- N at the bcc W Σ13 (510)[001] symmetric tilt boundary, area per solute atom of 0.77 nm²: RPBE (remark: the same calculation in r2SCAN missed its lab check) solute trapping energy at the most stable trap site relative to an interstitial site in bulk W, negative if trapped -2.51 eV